According to rVV10, hexagonal WTaO₄ (P6̄m2) ((0001) in-plane biaxial strain of -0.75%) has a computed band gap of 0.00 eV.

According to GGA-PBE, monoclinic Cu₂SrN₂ (P2/m) ((010) in-plane biaxial strain of -1.5%) has a computed band gap of 0.00 eV.

According to LDA, an isolated sheet of ReTe₂ (remark: without LO-TO splitting) has a top optical phonon of 227 cm-1.

According to GGA-PBE, an isolated sheet of PbSe has a computed band gap of 1.90 eV.

At the RPBE level, trigonal Cu₃Se₂Te (P3m1) (remark: doubtful: it includes the strain energy of another functional's geometry) shows an energy of formation of 0.06 eV/atom.

According to GGA-PBEsol, orthorhombic SnGe₄Si (Imm2) ((001) in-plane biaxial strain of +2%) has a lattice constant a of 4.170 Å, a lattice constant b of 4.186 Å, a lattice constant c of 17.04 Å, a density of 4.882 g/cm³, a mean distance to the nearest neighbour of 2.501 Å and a shortest distance from Si to its first shell of neighbours of 2.466 Å.

According to GFN1-xTB (tight binding), hexagonal SiGe (P6₃/mmc) has a density of states within about 0.2 eV of the Fermi level of 0.469 states/eV per atom, a mean Fermi velocity of 6.433 10⁵ m/s and an energy relative to the I-4m2 structure of -56.18 meV/atom.

According to GGA-PBE, monoclinic Ga₂Al₆P₇N (Cm) has a volume of 19.3 Å³/atom.